Calculated properties

crystal & symmetry & case & method & remark & result \\
\hline
amorphous multicomponent oxide with In, Ga and Zn cations in a mole ratio of 1:4:1 & - & Ga atom (with a share of the trapped electrons; neighbours O at 1.87, 1.89 and 1.90 Å; nearest metal Ga at 2.59 Å; 1.54 Å from the defect) at an O vacancy (charge 0; the missing O was bonded to 2 Ga and 1 Zn; nearest metals Ga at 1.5 Å, Ga at 1.6 Å, Zn at 2.2 Å, Zn at 3.6 Å and Zn at 3.6 Å) & r2SCAN & not checked against measurements; a learned potential made the glass; with the core hole its sign may differ & Ga 1s binding energy shift in the initial-state approximation, relative to the Ga mean in the pristine film 0.14 eV; initial-state Ga 1s core-level binding energy shift relative to the same atom in the defect-free structure 0.34 eV \\
monoclinic indium gallium zinc oxide (InGaZnO$_{4}$) & P2/m & complex of the O self-interstitial and an Al substitutional on Ga (O$_{i}$–Al$_{Ga}$), with its cations ordered, net spin 1 μB at charge +1 and 0 μB at charge 0 & r2SCAN & one charge would lose its carrier to a band; this method missed its lab check & (+/0) defect level above the top of the valence band -0.14 eV; (+/0) defect level below the bottom of the conduction band 1.93 eV \\
metal-insulator-metal structure with Pt(111) electrodes and an amorphous SiO$_{2}$ dielectric & - & Si atom (bonded to 4 O at 1.61 to 1.62 Å; 4.3 Å into the amorphous SiO2 from the electrode's outer plane) in a stack & PBEsol ΔSCF on r2SCAN geometries & atoms' shifts narrowly missed their lab check; one small model of the interface; the stack has a lower, rebuilt form; the shift's zero is unsure by a few tenths of an eV; the frozen core made Si's shifts 12% too large in test molecules & Si 2p BE shift (reference: mean peak position in amorphous SiO$_{2}$, 3–5.5 Å from the metal) 0.33 eV; initial-state part of the Si 2p XPS chemical shift, measured from the mean peak position 3–5.5 Å away from the metal in the amorphous SiO$_{2}$ 0.25 eV; electronic relaxation contribution to the Si 2p BE shift vs. the average over silicon atoms 3 to 5.5 Å from the metal in amorphous SiO$_{2}$ 0.08 eV \\
manganese adatom on copper (110) & - & - & transition-state theory on r2SCAN+rVV10 & this method missed its lab check on barriers; the prefactor is assumed, and may be tenfold off & Γ$_{ex}$ per path for adatom exchange with a surface atom at 25 °C 1.2e+08 s⁻¹; Γ$_{ex}$ per path for adatom exchange with a surface atom at 100 °C 8.7e+08 s⁻¹; Γ$_{ex}$ per path for adatom exchange with a surface atom at 250 °C 7.9e+09 s⁻¹; Γ$_{ex}$ per path for adatom exchange with a surface atom at 400 °C 2.7e+10 s⁻¹ \\
Si(110), with one H on each top Si atom, then modified (added HF: 3.2 per nm²) & - & recoil ejection of H from the surface, kick along the outward normal to the H atom, which has 1 H-Si bond to the surface and lies 0.03 Å below the highest atom, 1.25 nm² cell at 0 K & r2SCAN & - & initial length of the H–Si bond to the surface 1.48 Å; atoms-in-molecules (AIM) charge on the kicked H before the impulse -0.62 e \\
the reaction CH3CH2I* → CH3CHI* + H* on Ru(0001) precovered with 1.3 cod per nm² & - & 1.59 nm² cell, cod: 1,5-cyclooctadiene & RPBE//rev-vdW-DF2 & a lower path, on which other bonds change too, may exist; any barrier to entering the layer is left out; a reactant or product has no intact minimum; further bonds break past the saddle & transition-state energy relative to the gas-phase reactant 0.82 eV \\
quartz (silicon(IV) oxide) & P3$_{2}$21 & complex of a Zr substitutional on Si and a S substitutional on O (ZrSi–SO), net spin 0 μB at charge 0 and 1 μB at charge -1 & HISS & - & configuration coordinate displacement ΔQ for the 0/-1 transition 4.45 amu^½ Å; peak atomic displacement for the 0/-1 charge-state pair 0.39 Å \\
Si on Hf's site near the interface of amorphous HfO2 on amorphous SiO2 & - & 0.3 Å into the amorphous HfO2 from interface 2, at a site bonded to 7 O & HSE06 & one site in one model; involves a charge at which the stack's own anions bond to each other; not converged with the cell's size; this method missed its lab check & effective correlation energy U (negative for negative-U behavior), charge state +1 -0.98 eV \\
hydroxylated β-Ga$_{2}$O$_{3}$(010) with a terminal-OH coverage of 5.8 per nm² and a bridging-OH coverage of 5.8 per nm² & - & reaction O-GaEt2* + O → O-GaEt(CH2CH2)* + OH (hydrogen abstraction by a radical; following O-H* + GaEt3 → O-GaEt2* + C2H6; the grafted Ga is bonded to one O and one OH of the surface), 1.37 nm² cell & ωB97M-V//r2SCAN+rVV10 & not checked against measurements & overall reaction energy, from separated reactants to separated products -0.37 eV \\
isolated W adatom on Au(111) under 3% biaxial compressive strain & - & - & r2SCAN+rVV10 & not checked against measurements; a lower site may have been missed; the adatom is metastable, as it's lower once it enters or rearranges the surface & adatom migration barrier for hopping in the most favorable direction 0.064 eV; E$_{a}$ (exchange mechanism, adatom with surface atom) 0.330 eV \\
clean m-HfO$_{2}$($\bar{1}$11) & - & O atom (bonded to C and Si, and to Hf of the surface; one of 3 alike) of intact adsorbed Si(OEt)4, coverage 0.76 per nm² & PBEsol ΔSCF on r2SCAN+rVV10 geometries & not checked against measurements & O 1s BE shift from O bonded to C and Si in TEOS vapor 0.23 eV \\
second transition state in the aqueous cleavage of the Si-O bond of Si-OH at a corner of the cage Si4O6, whose other corners bear H (a cluster model of SiO2) by OH⁻ & - & 3 further explicit waters, etchant at 1 mol/L, associative path; at this point: Si-O forms and 2 H transfers & ωB97M-V/SMD//B3LYP-D4 & - & Wiberg bond index (WBI) for the Si-O bond to the departing group 0.47; partial charge on the central Si from IAO population analysis 1.79 e; IAO atomic charge on the departing O atom -0.80 e; Si-O Wiberg bond order (forming bond) 0.42 \\
bare Si$_{0.5}$Ge$_{0.5}$(100) slab with surface dimers buckled in a p(2 × 2) pattern & - & surface Si atom (bonded to 2 Si and Ge, and to N of the adsorbate; 0.7 Å below the adsorbate-free surface's top heavy atom) beside intact adsorbed NH3, coverage 0.82 per nm² & r2SCAN ΔSCF on r2SCAN+rVV10 geometries & one random arrangement of the alloy & E$_{B}$(Si 2p3/2) (adsorbate-free surface E$_{vac}$ = 0, calibrated to one experimental line) 104.90 eV; Si 2p3/2 binding energy shift relative to the substrate peak 0.69 eV; initial-state component of the Si 2p3/2 binding energy shift with respect to the substrate line 0.48 eV; relaxation contribution to the Si 2p3/2 chemical shift with respect to the substrate peak 0.21 eV \\
an O vacancy near the interface of SiO2 on the polar faces of 4H-SiC & - & 1.2 Å into the amorphous SiO2 from interface 2, the C face, (000-1), of 4H-SiC against SiO2, total charge 0, reaction: among the atoms of Si-Si + H2, a step that breaks H-H and forms Si-H and Si-H & RPBE & one path at one site in one model; a more direct path may be much lower; not checked against measurements & energy barrier from the initial state to the transition state 1.10 eV; back-reaction barrier, E$_{b}$,rev 2.53 eV \\
orthorhombic nickel monosilicide (NiSi) & Pnma & O interstitial (O$_{i}$), another low site, O next to 3 Si, host Ni displaced off the lattice sites, 1.17 Å from the nearest ideal Ni site & r2SCAN & - & Bader charge on O -1.72 e; O Bader volume 10.9 Å^3 \\
wurtzite gallium mononitride & - & complex of a Mn substitutional on Ga and a B substitutional on Ga (MnGa–BGa), charge -1, spin 5/2, about C1 symmetry, nucleus: Ga with 4 N at 1.91 to 1.96 Å, 3.2 Å from the atom with the most spin & HSE06 & the isotropic part lacks core polarization & principal value of A(⁶⁹Ga) closest to zero 7.03 MHz; intermediate-magnitude principal value of the ⁶⁹Ga hyperfine tensor 7.68 MHz; ⁶⁹Ga A-tensor eigenvalue of largest magnitude 9.17 MHz \\
aqueous [Bi(C$_{6}$H$_{4}$O$_{2}$)$_{2}$]⁻ ion & - & distorted seesaw, singlet, ligand bound by 4 phenolic O; ligand, in any protonation state: catecholate & ωB97M-V/SMD//B3LYP-D4 with no outer waters & - & lowest Wiberg bond order from Bi to the ligand's phenolic O 0.44; highest Wiberg bond order from Bi to the ligand's phenolic O 0.54 \\
amorphous multicomponent oxide with In, Ga and Zn cations in a mole ratio of 1:1:2 & - & Zn atom (with a share of the trapped electrons; neighbours O at 1.96, 2.01 and 2.10 Å; nearest metal In at 2.75 Å; 1.94 Å from the defect) at an O vacancy with one H 4.3 Å away (charge -1; as H on metal; the missing O was bonded to 2 In and 2 Zn; the metals nearest to the vacant site are In at 1.7 Å, Zn at 1.9 Å, Zn at 2.0 Å, Zn at 2.6 Å and Zn at 3.3 Å) & LAK on r2SCAN geometries & such values missed their lab check; a learned potential made the glass; it may ionize in a larger cell; metals trap two of the electrons, and in HSE06 such forms are almost never as stable as charge +1; includes a lasting rearrangement of the glass & ⁶⁷Zn quadrupolar coupling constant C_Q 14.1 MHz; quadrupole asymmetry parameter η 0.69 \\
adsorbed AsH$_{3}$ on an unsupported WSe$_{2}$ monolayer & - & coverage 0.66 per nm², intact & RPBE-D3//r2SCAN+rVV10 & not checked against measurements & E$_{slab}$+ads − E$_{slab}$ − E$_{ads}$,free -0.25 eV \\
amorphous indium gallium oxide with an atomic In:Ga ratio of 1:2 & - & O atom (bonded to 2 In and 2 Ga at 1.96 to 2.42 Å), defect-free, quenched sample 8 & r2SCAN & such values missed their lab check; a learned potential made the glass & C_Q(¹⁷O) 2.96 MHz; quadrupole asymmetry parameter η 0.41 \\
2H-aluminium nitride & - & complex of the N self-interstitial and a Zr substitutional on Al (N$_{i}$–Zr$_{Al}$), charge 0, Cs symmetry & HSE06 at r2SCAN's lattice & - & nitrogen–nitrogen bond distance in the defect centre 1.463 Å \\
cubic boron nitride (BN) & F$\bar{4}$3m & complex of a Si substitutional on B and a C substitutional on N (SiB–CN), in its lowest form at each charge & HSE06 & not checked against measurements & change in defect formation energy at -1.5% volumetric strain under hydrostatic deformation, charge state 0 324 meV; change in defect formation energy at +1.5% volumetric strain under hydrostatic deformation, charge state 0 -315 meV; formation energy shift for q = 0 under -2% in-plane biaxial strain on (001), energetically preferred orientation 676 meV; formation energy shift for q = 0 under +2% in-plane biaxial strain on (001), energetically preferred orientation -652 meV; formation energy at -1% strain under [110] uniaxial stress relative to the unstrained crystal, charge state 0, energetically most favourable orientation 167 meV; formation energy at +1% strain under [110] uniaxial stress relative to the unstrained crystal, charge state 0, energetically most favourable orientation -168 meV \\
hexagonal germanium oxide & - & complex of a H interstitial and an Al substitutional on Ge (H$_{i}$–Al$_{Ge}$), charge +1, spin 1/2, about C1 symmetry, nucleus: Ge with 4 O at 1.73 to 1.74 Å, 3.56 Å from the atom with the most spin & PBEsol on HSE06 geometries & HSE06, which gave the structure, may spread the hole too far & germanium-73 quadrupole coupling constant (QCC) -7.44 MHz; spin density integrated over the atom's Voronoi cell -0.002 electrons \\
elementary step CH$_{3}$OH* → CH$_{3}$* + OH* on Mo(110) at an Cl precoverage of 5.3 nm⁻² & - & 1.12 nm² cell & harmonic transition-state theory on RPBE//rev-vdW-DF2 & a structure isn't fully relaxed; a lower path, on which other bonds change too, may exist & log10 k$_{f}$(200 °C) in s⁻¹ 0.0; log10 k$_{f}$(300 °C) in s⁻¹ 2.4; log10 k$_{f}$(400 °C) in s⁻¹ 4.2; base-10 logarithm of the reaction probability per incident gas molecule at 300 °C, if not blocked by the layer -15.3 \\